First-principles data

a stack of SiO2 on Si(001) (model 3), interface 2; hybrid DFT (HSE06) (remark: one small model of the interface; this method missed its lab check); ΔE_v (Si VBM − a-SiO2 VBM): 4.15 eV; electron barrier height from the Si CBM to the amorphous SiO2 CBM: 2.20 eV